First-principles data

Calculations on a surface Ir atom (bonded to 9 Ir, and to C and Al of the adsorbate; 0.2 Å above the adsorbate-free surface's top heavy atom; one of 2 alike) beside intact adsorbed AlEt3 on bare Ir(111) (coverage 0.98 per nm²) with PBEsol ΔSCF on r²SCAN+rVV10 geometries (remark: its lab check passed, but had no case like this; partly dissociated, with a bond stretched by over 18%) yield an E_B(Ir 4f7/2) (E_F = 0, calibrated to one experimental line) of 60.56 eV and an Ir 4f7/2 CLS relative to the substrate component of -0.25 eV.